Calculated properties

- dissociation of adsorbed HCHO into adsorbed CH₂ and O on F-precovered Mo(110) (10.7 F atoms per nm²), cell cross-section 1.12 nm^2: r2SCAN+rVV10//rev-vdW-DF2 (remark: not checked against measurements; the layer rearranges into a higher form than its reference, and a lower one may exist; the layer has a lower arrangement that the search missed) ΔE_rxn (species adsorbed separately) -1.71 eV
- bare TiO₂(110) (rutile), reaction AlMe3 → AlMe2* + Me* (dissociative adsorption), periodic surface cell, 1.15 nm²: ωB97M-V//r2SCAN+rVV10 (remark: not checked against measurements; other bonds change too; sensitive to the slab's thickness) reaction energy ΔE, separated reactants → product -2.19 eV
- Si₀.₅Ge₀.₅(100)-(2×1):F (one F per dimer atom), etch step (*Ge)(*Si)(*SiF)GeF + H(g) → (*Ge)(*SiF)GeHF + *Si• (H• breaking the Ge-Si back bond, from the Ge side), at a site with one Ge that starts bonded to F at 1.75, Si at 2.40, Si at 2.47 and Ge at 2.44 Å, whose 2.40 Å bond breaks, 1.22 nm² cell: rev-vdW-DF2//r2SCAN+rVV10 (remark: not checked against measurements; one random arrangement of the alloy) ΔE (separated reactants → product) -1.15 eV, product energy relative to the separated reactants at the best site found -1.32 eV
- the reaction HCOOH* → HCOO* + H* on Ir(111) precovered with 1.9 acac per nm², 1.61 nm² cell, acac: acetylacetonate: optB88-vdW//rev-vdW-DF2 (remark: not checked against measurements) ΔE_rxn (species adsorbed separately) -0.65 eV
- reaction Ru(Me-amd)2(CO)2* → Ru(Me-amd)(CO)2* + Me-amd* on Ru(10-15) precovered with 23.6 B per nm², 1.69 nm² cell, Me-amd: N,N'-dimethylacetamidinate: rev-vdW-DF2 (remark: this method puts whole depositions too far uphill; the search may have missed a lower arrangement of the layer) ΔE_rxn (species adsorbed separately) -4.32 eV
- bare Ni(111), etch step Cl2(g) → 2 Cl (each on 3 Ni) (Cl2 breaking its Cl-Cl bond), 0.83 nm² cell: rev-vdW-DF2//r2SCAN+rVV10 (remark: not checked against measurements) ΔE_rxn (separated reactants → product) -4.38 eV
- MoI₂* + H* -> MoI* + HI* on Mo/Si-terminated tetragonal MoSi₂ (110): RPBE//rev-vdW-DF2 (remark: this method puts whole depositions too far uphill) ΔE_rxn (species adsorbed separately) 1.75 eV
- H-transfer step from adsorbed CH₃C(CH₂)OH to the Pt(111) surface, CH₃C(CH₂)OH* → CH₃C(CH)OH* + H*: optB88-vdW//rev-vdW-DF2 (remark: not checked against measurements) ΔE_rxn (species adsorbed separately) 0.10 eV